TaSi2 (P6222), Fe on Si's site, rich limits set by the pure elements or spontaneous vacancies, ignoring other compounds / optB86b-vdW on r²SCAN geometries (remark: not checked against measurements) / Fe impurity formation energy in the Ta-rich limit, referenced to bulk Fe: 0.46 eV / Fe impurity formation energy in the Si-rich limit, referenced to bulk Fe: 1.14 eV
interstitially incorporated Cr in amorphous InGaZnO4, charge q = +4, EF − E_VBM = Eg/2, mean of the per-cell minimum-energy sites / DD-PBE0 on r²SCAN geometries (remark: not checked against measurements; a learned potential made the glass) / solution energy relative to an isolated Cr atom: -7.53 eV